{"compound": "interstitial O near the interface of amorphous ZrO2 on amorphous Al2O3", "system": "5.5 Å into the amorphous Al2O3 from interface 1, bonded to 2 Al + 1 O at charge 0, bonded to 4 Al at charge -2", "method": "TASK", "remark": "one site in one model; includes a wider rearrangement of the stack; not converged with the cell's size; the same calculation in HSE06 missed its lab check", "effective correlation energy U_eff at charge state -1 [eV]": 0.61}
{"compound": "cubic zinc-blende Zn0.67Mg0.33O with 4.17% of the cations substituted by Sr", "system": "zero stress, one Zn30Mg16Sr2O48 special quasirandom structure (SQS)", "method": "DFT (PBEsol)", "remark": "not checked against measurements", "energy relative to the wurtzite phase [meV per formula unit]": 25.5}
{"compound": "Ge(100)-(2×1), with one H on each dimer atom", "system": "etch step (*Ge)2(*GeH)Ge(CH3) + HCl(g) → (*Ge)2GeCl(CH3) + *GeH2 (HCl breaking the Ge-Ge dimer bond), 1.28 nm² cell", "method": "rev-vdW-DF2//r2SCAN+rVV10", "remark": "r2SCAN+rVV10 missed its lab check on barriers", "E_a (from the adsorbed state) [eV]": 1.14, "energy of the transition state with respect to the infinitely separated reactants [eV]": 0.97, "backward barrier [eV]": 1.34, "effective activation energy E_a,eff (greatest rise from any state to any later state) [eV]": 1.14}
{"compound": "near-interface Si vacancy in SiO2/Si(111)", "system": "8.0 Å into the Si from interface 1, at a site bonded to 4 Si", "method": "DFT (r2SCAN)", "remark": "one site in one model; one charge is only metastable; the same calculation in HSE06 missed its lab check", "(+2/+1) charge transition level above the Si VBM [eV]": -0.31, "(+1/0) charge transition level above the Si VBM [eV]": -0.13}
{"compound": "silicon-rich hydrogenated amorphous silicon nitride (SiN:H) with 13% H (modelled as Si52N56H16)", "system": "reaction Si-H + HBr → Si-Br + H2 of one molecule with one Si-H bond, at one 1.48 Å bond picked as typical, with the attacked Si bonded to 1 H, 2 N and 1 Si, and the leaving H to 1 Si", "method": "r2SCAN on r2SCAN+rVV10 geometries", "remark": "not checked against measurements; the glass is a bond-switching model; other bonds change too; the molecule is no longer intact at the start", "pre-reactive complex energy relative to the separated reactants (free molecule and empty glass) [eV]": 0.26}
{"compound": "SiO2(101) (α-cristobalite, 4.9 single silanols/nm²)", "system": "band of the Si-O stretch of OH bonded to Si (mixed with the motion of the slab's own bonds; bend of OH bonded to Si; the higher in wavenumber of 2 such; 6 modes per cell) at the reacting site before the step O-MoOCl3* + NH3 → O-MoOCl2(NH2)* + HCl (earlier: MoOCl4 binds at O-H and loses Cl as HCl), slab model with a cell area of 1.6 nm²", "method": "rev-vdW-DF2", "remark": "not checked against measurements", "I_IR per cell (E ⊥ surface) [km/mol]": 590}
{"compound": "reaction Ru(C6H6)(tmm)* → Ru(tmm)* + C6H6* on Ru(0001) precovered with 7.5 CO per nm²", "system": "1.59 nm² cell, tmm: trimethylenemethane", "method": "harmonic transition-state theory on rev-vdW-DF2", "remark": "this method missed its lab check on clean surfaces' barriers; any barrier to entering the layer is left out; DFT didn't follow the whole path; may be too fast, as any rise to the separated fragments isn't counted", "log10 of the unblocked reaction probability per gas-surface encounter at 300 °C (no blocking by the layer)": 0.0}
{"compound": "AlN(10-10) surface with every topmost Al capped by one OH and every topmost N by one H", "system": "adsorbed product of the step O-H* + Ti(NMe2)4 → O-Ti(NMe2)3* + HNMe2, θ = 1.08 nm⁻²", "method": "r2SCAN on r2SCAN+rVV10 geometries", "remark": "the surface is metastable, as it has a lower form; the product may have lower forms", "ΔE_vac relative to the adsorbate-free surface [eV]": -0.62}